DFT results

Task: estimate the r²SCAN result for Hf2N (space group I41/amd).
Answer: mass per unit volume 13.21 g/cm3, mean nearest-neighbour distance 2.215 angstrom, length of lattice vector a 4.458 angstrom, lattice constant c 9.384 angstrom and Hf-site bond length averaged over the 3 nearest neighbours 2.227 angstrom

Q: What does HSE06 give for stannite Cu2ZnGeSe4 (space group I-42m) (+5.4% shear strain between [001] and [100])?
A: The calculated energy gap is 0.9 eV.
Measurements on unstrained Cu2ZnGeSe4 (tetragonal) find a band gap of 1.63 eV.

Q: What does PBEsol give for AuLaS2 (space group Pnnm)?
A: The average electron effective mass is 0.33 m₀.

Q: What does HSE06 give for PdMoGe (space group P-62m)?
A: The calculated energy gap is 0.0 eV.